First-principles data

With r2SCAN meta-GGA, we obtain for Sc6Ru5Zn (Immm) a V/N of 16.6 Å3/atom.
With r2SCAN meta-GGA, we obtain for the PuGa₃(0001) surface (P6₃/mmc, hexagonal) a surface formation energy of 1.11 J m-2.